Calculated properties

compound & case & method & remark & result \\
\hline
(Zn, Zr) co-doped layered hexagonal GaN with 8.33% Zn and 8.33% Zr on the cation sites, layers held flat & fully relaxed, single Ga40Zn4Zr4N48 SQS & r²SCAN+rVV10 & - & Bader charge of Ga (average) 1.69 e; Bader charge of Zn (average) 1.13 e; Bader charge of Zr (average) 2.33 e; Bader charge of N (average) -1.70 e \\
GaN:B (4.17 cat%), layered hexagonal structure with the layers fixed flat & in-plane lattice fixed to that of wurtzite (0001) at 0% biaxial strain, one Ga46B2N48 special quasirandom structure & r²SCAN+rVV10 & - & Bader charge of Ga (average) 1.70 e; Bader charge of B (average) 2.29 e; Bader charge of N (average) -1.72 e \\
wurtzite-structure GaN with 16.7% of its cation sites occupied by In & (0001)-oriented film at 0% biaxial strain, single Ga40In8N48 special quasirandom structure & r²SCAN+rVV10 & - & Bader charge of Ga (average) 1.66 e; Bader charge of In (average) 1.57 e; Bader charge of N (average) -1.65 e \\
Ga0.75Sc0.25N:Al (16.7 cat%), layered hexagonal structure with the layers fixed flat & fully relaxed, single Ga28Sc12Al8N48 SQS & r²SCAN+rVV10 & - & Bader charge of Ga (average) 1.68 e; Bader charge of Al (average) 2.51 e; Bader charge of Sc (average) 1.90 e; Bader charge of N (average) -1.87 e \\
rock salt GaN with Y on 41.7% of the cation sites & stress-free, one quasi-random Ga28Y20N48 cell & r²SCAN+rVV10 & - & Bader charge of Ga (average) 1.58 e; Bader charge of Y (average) 2.01 e; Bader charge of N (average) -1.76 e \\
Mg+Ti co-substituted rocksalt GaN (cation-site fractions: 25% Mg, 25% Ti) & fully relaxed, single Ga24Mg12Ti12N48 SQS & r²SCAN+rVV10 & - & Bader charge of Ga (average) 1.73 e; Bader charge of Ti (average) 2.09 e; Bader charge of Mg (average) 1.72 e; Bader charge of N (average) -1.82 e \\
wurtzite-structure GaN with 33.3% of its cation sites occupied by Lu & (0001)-oriented film at 0% biaxial strain, single Ga32Lu16N48 special quasirandom structure & r²SCAN+rVV10 & - & Bader charge of Ga (average) 1.63 e; Bader charge of Lu (average) 1.94 e; Bader charge of N (average) -1.73 e \\
zinc blende GaN with B on 8.33% of the cation sites & stress-free, one quasi-random Ga44B4N48 cell & r²SCAN+rVV10 & - & Bader charge of Ga (average) 1.65 e; Bader charge of B (average) 2.19 e; Bader charge of N (average) -1.70 e \\
Sc-doped rocksalt GaN with 29.2% of the cation sites substituted & fully relaxed, single Ga34Sc14N48 SQS & r²SCAN+rVV10 & - & Bader charge of Ga (average) 1.71 e; Bader charge of Sc (average) 1.92 e; Bader charge of N (average) -1.77 e \\
tetragonal (P42/nmc) Hf0.5Zr0.5O2 with Ga on 6.25% of the cation sites and compensating vacancies on 1.56% of the O sites & clamped to the polar phase's (001) plane at -1% biaxial strain, in its own lowest orientation, one quasi-random Hf15Zr15Ga2O63 cell & r²SCAN+rVV10 & - & Bader charge of Ga (average) 1.99 e; Bader charge of Hf (average) 2.73 e; Bader charge of Zr (average) 2.69 e; Bader charge of O (average) -1.35 e \\
magnesium and silicon co-doped zinc blende GaN, 4.17 at.% Mg and 4.17 at.% Si on the cation sublattice & fully relaxed, single Ga44Mg2Si2N48 SQS & r²SCAN+rVV10 & - & Bader charge of Ga (average) 1.65 e; Bader charge of Si (average) 3.14 e; Bader charge of Mg (average) 1.69 e; Bader charge of N (average) -1.72 e \\
GaN:Y (25 cat%), layered hexagonal structure with the layers fixed flat & fully relaxed, single Ga36Y12N48 SQS & r²SCAN+rVV10 & - & Bader charge of Ga (average) 1.64 e; Bader charge of Y (average) 1.99 e; Bader charge of N (average) -1.73 e \\
Ga- and Ta-codoped o-ZrO2 (Pca2₁), Ga at 6.25% and Ta at 6.25% of the cation sublattice & fully relaxed, single Zr28Ga2Ta2O64 SQS & r²SCAN+rVV10 & - & Bader charge of Ga (average) 2.02 e; Bader charge of Zr (average) 2.69 e; Bader charge of Ta (average) 3.04 e; Bader charge of O (average) -1.33 e \\
Mg and Ti co-doped wurtzite GaN (4.17% and 4.17% of cation sites, respectively) & fully relaxed, single Ga44Mg2Ti2N48 SQS & r²SCAN+rVV10 & - & Bader charge of Ga (average) 1.67 e; Bader charge of Mg (average) 1.70 e; Bader charge of Ti (average) 2.05 e; Bader charge of N (average) -1.68 e \\
wurtzite Ga0.75Sc0.25N with Gd on 4.17% of the cation sites & stress-free, one quasi-random Ga34Sc12Gd2N48 cell & r²SCAN+rVV10 & - & Bader charge of Ga (average) 1.64 e; Bader charge of Sc (average) 1.89 e; Bader charge of Gd (average) 1.89 e; Bader charge of N (average) -1.71 e \\
B3-type GaN with Yb at 8.33% cation-site occupancy & fully relaxed, single Ga44Yb4N48 SQS & r²SCAN+rVV10 & - & Bader charge of Ga (average) 1.64 e; Bader charge of Yb (average) 1.92 e; Bader charge of N (average) -1.66 e \\
Li and Si co-doped wurtzite GaN (8.33% and 16.7% of cation sites, respectively) & fully relaxed, single Ga36Si8Li4N48 SQS & r²SCAN+rVV10 & - & Bader charge of Ga (average) 1.67 e; Bader charge of Si (average) 3.15 e; Bader charge of Li (average) 0.87 e; Bader charge of N (average) -1.85 e \\
wurtzite GaN with Sc on 25% of the cation sites & (0001) film at 0% biaxial strain, one quasi-random Ga36Sc12N48 cell & r²SCAN+rVV10 & - & Bader charge of Ga (average) 1.65 e; Bader charge of Sc (average) 1.89 e; Bader charge of N (average) -1.71 e \\
Ga–Sc co-doped polar o-phase Hf0.5Zr0.5O2 (Pca2_1) with Ga on 6.25% and Sc on 6.25% of cation sites, compensated by vacancies on 3.12% of O sites & fully relaxed, single Hf14Zr14Ga2Sc2O62 SQS & r²SCAN+rVV10 & a more distorted form of the stress-free polar phase is lower & Bader charge of Ga (average) 2.00 e; Bader charge of Hf (average) 2.72 e; Bader charge of Zr (average) 2.68 e; Bader charge of Sc (average) 2.11 e; Bader charge of O (average) -1.35 e \\
GaN:Y (33.3 cat%), layered hexagonal structure with the layers fixed flat & in-plane lattice fixed to that of wurtzite (0001) at -1% biaxial strain, one Ga32Y16N48 special quasirandom structure & r²SCAN+rVV10 & - & Bader charge of Ga (average) 1.61 e; Bader charge of Y (average) 1.98 e; Bader charge of N (average) -1.74 e \\
GaN:B (16.7 cat%), layered hexagonal structure with the layers fixed flat & in-plane lattice fixed to that of wurtzite (0001) at +3% biaxial strain, one Ga40B8N48 special quasirandom structure & r²SCAN+rVV10 & - & Bader charge of Ga (average) 1.68 e; Bader charge of B (average) 2.25 e; Bader charge of N (average) -1.78 e \\
Zn and Mo co-doped wurtzite GaN (25% and 8.33% of cation sites, respectively) & fully relaxed, single Ga32Zn12Mo4N48 SQS & r²SCAN+rVV10 & - & Bader charge of Ga (average) 1.66 e; Bader charge of Mo (average) 2.23 e; Bader charge of Zn (average) 1.12 e; Bader charge of N (average) -1.57 e \\
Zn+Hf co-substituted rocksalt GaN (cation-site fractions: 4.17% Zn, 4.17% Hf) & fully relaxed, single Ga44Zn2Hf2N48 SQS & r²SCAN+rVV10 & - & Bader charge of Ga (average) 1.75 e; Bader charge of Hf (average) 2.46 e; Bader charge of Zn (average) 1.21 e; Bader charge of N (average) -1.76 e \\
wurtzite GaN with Sc on 33.3% of the cation sites & (0001) film at -2% biaxial strain, one quasi-random Ga32Sc16N48 cell & r²SCAN+rVV10 & - & Bader charge of Ga (average) 1.65 e; Bader charge of Sc (average) 1.88 e; Bader charge of N (average) -1.72 e \\